Simulation summary

Crystal & Symmetry & System & Method & Result \\
\hline
Al₄C₂Sn & #160 & - & SCAN & density of states within about 0.2 eV of the Fermi level 0.205 states/eV per atom \\
ordered W₀.₅Mo₀.₅O₃ & #4 & biaxially strained by +2% in the (001) plane & GGA-PBE & volume 14.7 Å³/atom \\
TaSiC2 & P3m1 & - & MACE-MPA-0 (machine-learned potential) & volume 12.6 Å³/atom \\
titanium tantalum silicide TiTaSi₄ & #22 & 12 GPa & GGA-PBE & volume 13.5 Å³/atom \\